Relaxed structures from a DFT study of Cu on Zn's site in ZnTe (F-43m)

They can include metastable forms and reference structures, such as a clean host or a free molecule. Learned potentials proposed many of the starting structures, and made any amorphous part.

A periodic cell (CuTe108Zn107, charge -1), relaxed in HSE06:
216
Lattice="0 0 18.3418 0 18.3418 0 -18.3418 0 0" pbc="T T T"
Zn -12.234 0 0
Zn -15.285 3.052 0
Zn -3.057 9.177 0
Zn -6.109 12.228 0
Te -16.815 1.529 1.529
Te -10.698 1.529 1.529
Te -4.583 1.526 1.526
Te -13.756 4.587 1.529
Te -7.642 4.585 1.528
Te -1.529 4.584 1.527
Te -16.813 7.644 1.526
Te -10.7 7.643 1.528
Te -4.586 7.641 1.529
Te -13.759 10.702 1.526
Te -7.643 10.699 1.529
Te -1.527 10.699 1.529
Te -16.815 13.758 1.514
Te -10.701 13.756 1.526
Te -4.586 13.758 1.529
Te -13.756 16.812 1.529
Te -7.641 16.813 1.527
Te -1.527 16.812 1.514
Zn -15.296 12.239 3.044
Zn 0 15.285 3.038
Zn -3.047 18.331 3.045
Zn -15.285 0 3.051
Zn -9.17 -0.002 3.054
Zn -18.339 3.054 3.054
Zn -12.229 3.056 3.056
Zn -6.11 3.053 3.053
Zn -15.287 6.116 3.054
Zn -9.171 6.114 3.055
Zn -3.055 6.113 3.054
Zn -12.232 9.175 3.052
Zn -6.113 9.172 3.056
Zn -0.003 9.174 3.054
Zn -9.173 12.23 3.054
Zn -3.057 12.228 3.051
Zn -12.231 15.288 3.054
Zn -6.111 15.282 3.054
Te -13.756 1.529 4.587
Te -7.642 1.528 4.585
Te -1.528 1.526 4.584
Te -16.813 4.586 4.586
Te -10.699 4.586 4.586
Te -4.585 4.584 4.585
Te -13.757 7.643 4.585
Te -7.642 7.642 4.586
Te -1.529 7.642 4.586
Te -16.813 10.701 4.583
Te -10.7 10.7 4.585
Te -4.586 10.699 4.586
Te -13.758 13.756 4.583
Te -7.643 13.756 4.586
Te -1.527 13.758 4.582
Te -16.815 16.812 4.582
Te -10.699 16.813 4.586
Te -4.583 16.813 4.584
Zn -15.287 3.055 6.115
Zn -9.171 3.055 6.114
Zn -3.055 3.054 6.113
Zn -12.23 6.114 6.114
Zn -6.112 6.114 6.114
Zn -0.001 6.114 6.114
Zn -15.287 9.174 6.112
Zn -9.171 9.173 6.114
Zn -3.055 9.174 6.115
Zn -12.231 12.23 6.112
Zn -6.112 12.23 6.115
Zn 0 12.232 6.114
Zn -15.289 15.285 6.114
Zn -9.171 15.285 6.114
Zn -3.053 15.285 6.114
Zn -12.231 18.34 6.115
Zn -6.111 18.34 6.113
Zn 0 18.338 6.114
Te -16.813 1.526 7.644
Te -10.7 1.528 7.643
Te -4.585 1.528 7.642
Te -13.757 4.585 7.643
Te -7.642 4.585 7.643
Te -1.528 4.586 7.642
Te -16.813 7.642 7.642
Te -10.699 7.642 7.642
Te -4.585 7.643 7.643
Te -13.756 10.699 7.641
Te -7.642 10.699 7.643
Te -1.529 10.701 7.644
Te -16.814 13.757 7.646
Te -10.699 13.756 7.642
Te -4.583 13.756 7.644
Te -13.758 16.813 7.644
Te -7.643 16.813 7.642
Te -1.527 16.812 7.646
Zn -3.057 0 9.177
Zn -12.232 3.053 9.175
Zn -6.113 3.056 9.172
Zn -0.003 3.054 9.174
Zn -15.287 6.113 9.173
Zn -9.171 6.114 9.172
Zn -3.055 6.115 9.174
Zn -18.339 9.174 9.174
Zn -12.229 9.172 9.172
Zn -6.11 9.175 9.175
Zn -15.285 12.228 9.176
Zn -9.17 12.23 9.173
Zn -3.046 12.239 9.183
Zn -12.231 15.282 9.174
Zn -6.111 15.288 9.174
Zn 0 15.285 9.189
Zn -15.296 18.331 9.183
Zn -9.172 18.34 9.173
Te -13.759 1.526 10.702
Te -7.643 1.528 10.7
Te -1.526 1.528 10.7
Te -16.813 4.583 10.701
Te -10.7 4.585 10.7
Te -4.585 4.586 10.7
Te -13.756 7.641 10.699
Te -7.642 7.643 10.7
Te -1.529 7.644 10.701
Te -16.815 10.699 10.699
Te -10.698 10.699 10.699
Te -4.583 10.702 10.702
Te -13.756 13.758 10.699
Te -7.641 13.756 10.701
Te -1.527 13.758 10.714
Te -16.815 16.812 10.713
Te -10.701 16.813 10.701
Te -4.585 16.811 10.7
Zn -6.108 0 12.228
Zn -15.296 3.045 12.238
Zn -9.172 3.054 12.23
Zn -3.057 3.051 12.228
Zn -12.231 6.113 12.23
Zn -6.111 6.115 12.23
Zn 0 6.114 12.232
Zn -15.285 9.177 12.228
Zn -9.17 9.174 12.23
Zn -3.047 9.183 12.238
Zn -12.234 12.228 12.228
Zn -6.102 12.239 12.238
Zn -9.171 15.285 12.232
Zn -12.24 18.331 12.238
Zn -18.304 12.257 12.257
Zn -15.314 15.247 12.257
Zn -3.027 15.323 12.258
Zn -0.038 18.312 12.258
Te -16.815 1.514 13.758
Te -10.701 1.526 13.756
Te -4.585 1.528 13.758
Te -13.758 4.584 13.756
Te -7.643 4.586 13.756
Te -1.527 4.582 13.758
Te -16.815 7.646 13.758
Te -10.699 7.642 13.756
Te -4.583 7.644 13.756
Te -13.756 10.699 13.758
Te -7.641 10.701 13.756
Te -1.527 10.713 13.758
Te -16.849 13.792 13.791
Te -10.703 13.758 13.758
Te -4.571 13.758 13.758
Te -13.77 16.812 13.758
Te -7.639 16.812 13.758
Te -1.492 16.777 13.793
Zn -15.315 12.258 15.246
Zn -3.027 18.312 15.247
Zn 0 3.039 15.285
Zn -12.231 3.054 15.287
Zn -6.111 3.054 15.282
Zn -15.289 6.114 15.285
Zn -9.171 6.114 15.284
Zn -3.053 6.114 15.285
Zn -12.231 9.174 15.282
Zn -6.111 9.174 15.287
Zn 0 9.189 15.284
Zn -9.171 12.232 15.285
Zn -3.028 12.258 15.323
Zn -12.246 15.285 15.285
Zn -6.096 15.285 15.285
Cu 0 15.285 15.285
Zn -15.315 18.313 15.323
Zn -9.171 18.338 15.285
Te -13.756 1.529 16.812
Te -7.641 1.526 16.814
Te -1.527 1.514 16.812
Te -16.814 4.582 16.812
Te -10.699 4.586 16.814
Te -4.583 4.583 16.814
Te -13.758 7.644 16.813
Te -7.643 7.642 16.814
Te -1.527 7.646 16.812
Te -16.815 10.714 16.811
Te -10.701 10.701 16.813
Te -4.586 10.699 16.812
Te -13.771 13.758 16.811
Te -7.639 13.757 16.812
Te -1.494 13.792 16.778
Te -16.849 16.779 16.778
Te -10.703 16.812 16.812
Te -4.571 16.812 16.812
Zn -3.047 3.045 18.331
Zn -9.17 3.055 18.34
Zn -12.231 6.116 18.339
Zn -6.112 6.113 18.34
Zn 0 6.114 18.338
Zn -15.296 9.184 18.331
Zn -9.173 9.174 18.339
Zn -12.241 12.239 18.331
Zn -0.039 12.258 18.312
Zn -3.028 15.247 18.312
Zn -15.315 15.324 18.312
Zn -9.171 15.285 18.338
Zn -18.304 18.313 18.312
Zn -6.102 18.331 18.331

A periodic cell (CuTe108Zn107, net moment 1 μB), relaxed in HSE06:
216
Lattice="0 0 18.3418 0 18.3418 0 -18.3418 0 0" pbc="T T T"
Zn -15.297 3.045 0.003
Zn -3.063 3.053 0.005
Zn -12.227 6.116 -0.001
Zn -6.113 6.113 -0.001
Zn -0.003 6.114 0.002
Zn -15.287 9.173 0
Zn -3.054 9.175 0.001
Zn -12.229 12.231 0
Zn -15.299 15.278 0.007
Zn -9.158 15.287 -0.001
Zn -12.228 18.336 0.001
Zn -0.047 18.31 0.019
Te -16.833 1.511 1.529
Te -10.698 1.525 1.527
Te -4.587 1.524 1.531
Te -13.759 4.58 1.527
Te -7.643 4.585 1.528
Te -1.53 4.584 1.529
Te -16.811 7.64 1.529
Te -4.584 7.642 1.527
Te -10.692 7.651 1.525
Te -13.758 10.703 1.528
Te -7.616 10.723 1.519
Te -1.522 10.695 1.53
Te -16.831 13.754 1.53
Te -10.696 13.76 1.525
Te -4.516 13.791 1.5
Te -13.761 16.81 1.528
Te -7.627 16.818 1.519
Te -1.59 16.769 1.533
Zn -9.159 12.238 3.047
Zn -3.048 12.24 3.046
Zn -6.071 15.297 3.027
Zn -0.021 15.305 3.047
Zn -9.161 18.338 3.05
Zn -3.037 0.004 3.054
Zn -12.227 3.054 3.054
Zn -6.111 3.055 3.054
Zn -0.001 3.057 3.059
Zn -15.282 6.114 3.056
Zn -9.169 6.117 3.053
Zn -3.057 6.113 3.058
Zn -12.225 9.178 3.052
Zn -6.107 9.178 3.051
Zn 0.002 9.169 3.058
Zn -15.295 12.233 3.051
Zn -12.229 15.285 3.054
Zn -15.291 18.338 3.057
Te -13.758 1.526 4.583
Te -7.643 1.529 4.585
Te -1.527 1.536 4.595
Te -16.81 4.585 4.585
Te -10.699 4.587 4.582
Te -4.587 4.586 4.586
Te -13.751 7.645 4.582
Te -7.64 7.649 4.58
Te -1.527 7.64 4.587
Te -16.811 10.698 4.587
Te -10.69 10.707 4.578
Te -4.579 10.706 4.579
Te -13.758 13.756 4.582
Te -7.619 13.766 4.565
Te -1.522 13.754 4.592
Te -16.816 16.811 4.587
Te -10.696 16.813 4.58
Te -4.579 16.822 4.59
Zn -12.228 -0.002 6.11
Zn -6.114 0.003 6.115
Zn 0.001 0 6.114
Zn -15.284 3.055 6.114
Zn -9.171 3.058 6.111
Zn -3.059 3.061 6.118
Zn -12.227 6.115 6.111
Zn -6.114 6.118 6.11
Zn 0.001 6.113 6.115
Zn -15.282 9.172 6.112
Zn -9.169 9.176 6.109
Zn -3.053 9.174 6.111
Zn -18.339 12.227 6.117
Zn -12.225 12.232 6.107
Zn -6.108 12.234 6.108
Zn -15.287 15.284 6.112
Zn -9.159 15.289 6.101
Zn -3.055 15.285 6.112
Te -16.812 1.528 7.646
Te -10.702 1.529 7.641
Te -4.587 1.531 7.646
Te -13.755 4.585 7.642
Te -7.644 4.589 7.64
Te -1.527 4.586 7.646
Te -16.81 7.642 7.642
Te -10.698 7.645 7.639
Te -4.585 7.646 7.639
Te -13.751 10.702 7.639
Te -7.64 10.704 7.636
Te -1.526 10.698 7.645
Te -16.81 13.755 7.645
Te -10.693 13.76 7.634
Te -4.584 13.758 7.644
Te -13.757 16.812 7.642
Te -7.643 16.814 7.643
Te -1.528 16.814 7.644
Zn -9.175 0.001 9.171
Zn -3.059 -0.001 9.172
Zn -12.23 3.056 9.172
Zn -6.117 3.059 9.171
Zn -0.001 3.054 9.174
Zn -15.285 6.113 9.172
Zn -9.172 6.116 9.169
Zn -3.058 6.116 9.169
Zn -18.34 9.169 9.172
Zn -12.226 9.173 9.17
Zn -6.114 9.174 9.168
Zn -15.281 12.228 9.171
Zn -9.169 12.232 9.168
Zn -3.056 12.227 9.171
Zn -12.227 15.286 9.169
Zn -6.114 15.286 9.172
Zn -0.002 15.283 9.171
Zn -15.287 18.339 9.174
Te -13.759 1.526 10.703
Te -7.648 1.531 10.697
Te -1.53 1.525 10.704
Te -16.813 4.582 10.702
Te -10.702 4.586 10.699
Te -4.587 4.587 10.698
Te -13.755 7.643 10.699
Te -7.644 7.645 10.697
Te -1.527 7.638 10.699
Te -16.809 10.698 10.699
Te -10.699 10.702 10.698
Te -4.587 10.699 10.699
Te -13.758 13.757 10.704
Te -7.643 13.757 10.7
Te -1.529 13.755 10.7
Te -16.817 16.81 10.705
Te -10.704 16.813 10.701
Te -4.587 16.813 10.701
Zn -6.119 0.002 12.226
Zn -15.29 3.052 12.233
Zn -9.176 3.056 12.229
Zn -3.061 3.057 12.228
Zn -12.23 6.113 12.229
Zn -6.117 6.115 12.226
Zn -0.001 6.111 12.231
Zn -15.284 9.171 12.23
Zn -9.171 9.174 12.228
Zn -3.058 9.166 12.224
Zn -12.226 12.23 12.231
Zn -6.111 12.232 12.23
Zn 0 12.225 12.227
Zn -15.295 15.282 12.238
Zn -9.171 15.287 12.23
Zn -3.062 15.28 12.231
Zn -12.234 18.339 12.234
Zn -0.01 18.334 12.236
Te -1.526 10.689 13.747
Te -16.821 1.521 13.764
Te -10.704 1.527 13.759
Te -4.592 1.531 13.753
Te -13.759 4.582 13.759
Te -7.647 4.588 13.755
Te -1.53 4.581 13.76
Te -16.812 7.639 13.757
Te -10.701 7.644 13.757
Te -4.586 7.64 13.755
Te -13.757 10.701 13.758
Te -7.642 10.7 13.757
Te -16.83 13.754 13.77
Te -10.698 13.758 13.76
Te -4.586 13.754 13.76
Te -13.765 16.809 13.766
Te -7.644 16.815 13.754
Te -1.542 16.808 13.769
Zn -9.168 0.001 15.284
Zn -0.01 3.048 15.293
Zn -12.234 3.051 15.288
Zn -6.119 3.058 15.283
Zn -15.287 6.111 15.288
Zn -9.175 6.115 15.285
Zn -3.059 6.113 15.287
Zn -12.227 9.174 15.287
Zn -6.112 9.172 15.283
Zn 0.001 9.171 15.284
Zn -15.29 12.227 15.288
Zn -9.16 12.236 15.289
Zn -3.033 12.232 15.279
Zn -12.228 15.284 15.291
Zn -6.087 15.319 15.291
Zn -0.044 15.262 15.312
Zn -15.304 18.329 15.297
Zn -3.093 18.329 15.295
Te -13.765 1.519 16.818
Te -7.644 1.531 16.812
Te -1.543 1.515 16.818
Te -16.818 4.579 16.817
Te -10.703 4.584 16.814
Te -4.587 4.584 16.813
Te -13.757 7.642 16.815
Te -7.642 7.643 16.813
Te -1.528 7.641 16.813
Te -16.815 10.697 16.815
Te -10.696 10.705 16.814
Te -4.577 10.698 16.805
Te -13.761 13.757 16.816
Te -7.626 13.767 16.809
Te -16.841 16.798 16.826
Te -10.696 16.812 16.815
Te -4.557 16.78 16.847
Te -1.587 13.755 16.854
Zn -9.17 3.055 18.34
Zn -9.157 9.185 18.338
Zn -0.021 12.24 18.319
Zn -6.068 12.263 18.329
Cu -3.042 15.299 18.325
Zn -6.088 18.334 18.308

A periodic cell (CuTe108Zn107, charge -1), relaxed in HSE06:
216
Lattice="0 0 18.3418 0 18.3418 0 -18.3418 0 0" pbc="T T T"
Zn -3.057 3.039 0
Zn -15.288 3.054 0.002
Zn -12.228 6.114 -0.001
Zn -6.11 6.114 0
Zn -0.004 6.114 -0.001
Zn -9.168 9.174 0.002
Zn -3.057 9.189 -0.001
Zn -12.228 12.232 -0.001
Zn -6.085 12.258 0.038
Zn -15.303 15.285 -0.001
Zn -9.153 15.285 0
Cu -3.057 15.285 0
Zn -12.228 18.338 0
Zn -0.029 18.313 0.038
Te -16.813 1.529 1.527
Te -10.698 1.527 1.529
Te -4.584 1.515 1.527
Te -13.756 4.586 1.528
Te -7.64 4.584 1.528
Te -1.53 4.582 1.527
Te -16.815 7.645 1.528
Te -10.7 7.642 1.529
Te -4.584 7.646 1.527
Te -13.758 10.701 1.528
Te -7.643 10.699 1.527
Te -1.53 10.714 1.526
Te -16.828 13.758 1.526
Te -10.696 13.758 1.527
Te -4.551 13.792 1.493
Te -13.76 16.812 1.527
Te -7.629 16.812 1.527
Te -1.564 16.779 1.493
Zn -6.103 3.045 3.046
Zn -0.011 9.184 3.045
Zn -15.298 12.239 3.045
Zn -3.096 12.258 3.026
Zn -6.085 15.247 3.027
Zn -0.03 15.324 3.027
Zn -9.159 18.332 3.046
Zn -3.019 18.313 3.027
Zn -15.291 0 3.056
Zn -12.227 3.055 3.054
Zn 0 3.052 3.056
Zn -15.288 6.116 3.054
Zn -9.168 6.113 3.054
Zn -3.057 6.114 3.053
Zn -12.23 9.174 3.054
Zn -6.114 9.177 3.056
Zn -9.165 12.228 3.056
Zn -12.228 15.285 3.053
Te -13.755 1.529 4.586
Te -7.64 1.526 4.583
Te -1.53 1.529 4.585
Te -16.813 4.587 4.585
Te -10.699 4.585 4.585
Te -4.586 4.584 4.583
Te -13.757 7.643 4.585
Te -7.643 7.642 4.585
Te -1.529 7.645 4.583
Te -16.816 10.702 4.582
Te -10.701 10.699 4.585
Te -4.584 10.699 4.585
Te -13.758 13.756 4.583
Te -7.643 13.758 4.585
Te -1.53 13.758 4.571
Te -16.813 16.812 4.585
Te -10.698 16.814 4.583
Te -4.584 16.812 4.571
Zn -12.227 -0.002 6.111
Zn 0 0 6.108
Zn -15.286 3.056 6.112
Zn -9.167 3.053 6.109
Zn -3.054 3.054 6.11
Zn -12.228 6.114 6.112
Zn -6.112 6.113 6.111
Zn -0.003 6.116 6.111
Zn -15.29 9.176 6.109
Zn -9.17 9.172 6.112
Zn -3.06 9.174 6.11
Zn -12.23 12.23 6.111
Zn -6.114 12.228 6.107
Zn -0.011 12.239 6.101
Zn -15.288 15.288 6.11
Zn -9.168 15.282 6.11
Zn -3.057 15.285 6.095
Zn -6.104 18.332 6.101
Te -16.813 1.529 7.643
Te -10.698 1.528 7.642
Te -4.585 1.526 7.64
Te -13.756 4.586 7.642
Te -7.642 4.585 7.642
Te -1.528 4.586 7.643
Te -16.814 7.643 7.641
Te -10.699 7.642 7.642
Te -4.586 7.642 7.643
Te -13.757 10.7 7.641
Te -7.643 10.699 7.643
Te -1.529 10.702 7.64
Te -16.815 13.756 7.64
Te -10.7 13.756 7.643
Te -4.584 13.758 7.639
Te -13.756 16.814 7.643
Te -7.64 16.813 7.64
Te -1.53 16.812 7.639
Zn -15.288 -0.002 9.172
Zn -9.168 -0.002 9.169
Zn -12.228 3.056 9.17
Zn -6.112 3.054 9.169
Zn -0.002 3.055 9.172
Zn -15.287 6.114 9.17
Zn -9.169 6.114 9.17
Zn -3.058 6.114 9.171
Zn -12.228 9.173 9.17
Zn -6.112 9.174 9.172
Zn -0.003 9.174 9.169
Zn -15.288 12.23 9.169
Zn -9.168 12.23 9.172
Zn -3.057 12.232 9.17
Zn -12.228 15.285 9.17
Zn -6.11 15.285 9.171
Zn -0.004 15.285 9.17
Zn -3.057 18.338 9.171
Te -13.757 1.528 10.7
Te -7.642 1.528 10.699
Te -1.528 1.526 10.701
Te -16.814 4.585 10.7
Te -10.699 4.585 10.699
Te -4.585 4.586 10.699
Te -13.756 7.642 10.699
Te -7.642 7.643 10.7
Te -1.528 7.642 10.699
Te -16.813 10.699 10.698
Te -10.699 10.7 10.7
Te -4.586 10.701 10.701
Te -13.756 13.756 10.698
Te -7.64 13.756 10.701
Te -1.53 13.758 10.702
Te -16.815 16.813 10.701
Te -10.7 16.813 10.699
Te -4.584 16.812 10.703
Zn -12.229 -0.002 12.23
Zn -6.114 0 12.234
Zn -15.289 3.053 12.231
Zn -9.17 3.056 12.229
Zn -3.06 3.054 12.231
Zn -12.228 6.114 12.229
Zn -6.112 6.115 12.23
Zn -0.002 6.113 12.23
Zn -15.286 9.172 12.228
Zn -9.167 9.175 12.231
Zn -3.055 9.174 12.23
Zn -12.227 12.23 12.23
Zn -6.103 12.239 12.24
Zn 0 12.228 12.233
Zn -15.288 15.283 12.23
Zn -9.168 15.288 12.231
Zn -3.057 15.285 12.246
Zn -0.011 18.331 12.24
Te -16.816 1.526 13.758
Te -10.7 1.528 13.756
Te -4.583 1.528 13.756
Te -13.757 4.585 13.756
Te -7.642 4.586 13.756
Te -1.528 4.584 13.758
Te -16.813 7.641 13.756
Te -10.698 7.643 13.756
Te -4.586 7.644 13.758
Te -13.755 10.699 13.756
Te -7.64 10.702 13.758
Te -1.53 10.699 13.756
Te -16.813 13.758 13.756
Te -10.698 13.756 13.758
Te -4.584 13.758 13.77
Te -13.758 16.813 13.758
Te -7.642 16.811 13.756
Te -1.53 16.812 13.77
Zn -9.165 0 15.285
Zn -0.011 3.045 15.295
Zn -12.229 3.055 15.286
Zn -6.114 3.051 15.285
Zn -15.288 6.113 15.286
Zn -9.168 6.115 15.286
Zn -3.057 6.114 15.288
Zn -12.227 9.174 15.286
Zn -6.104 9.183 15.295
Zn 0 9.177 15.284
Zn -15.291 12.228 15.284
Zn -9.159 12.239 15.295
Zn -3.019 12.258 15.314
Zn -0.029 15.247 15.314
Zn -12.228 15.285 15.288
Zn -6.084 15.323 15.314
Zn -15.297 18.331 15.295
Zn -3.095 18.312 15.315
Te -13.758 1.527 16.813
Te -7.642 1.528 16.815
Te -1.53 1.514 16.815
Te -16.815 4.584 16.813
Te -10.7 4.586 16.813
Te -4.584 4.582 16.815
Te -13.756 7.642 16.813
Te -7.64 7.644 16.813
Te -1.53 7.646 16.814
Te -16.813 10.699 16.814
Te -10.698 10.701 16.813
Te -4.584 10.714 16.814
Te -13.76 13.758 16.814
Te -7.629 13.758 16.815
Te -1.564 13.792 16.848
Te -16.827 16.812 16.815
Te -10.696 16.812 16.814
Te -4.549 16.777 16.849
Zn -9.168 3.054 18.339
Zn -15.288 9.174 18.338
Zn -0.03 12.258 18.303
Zn -6.084 18.312 18.303
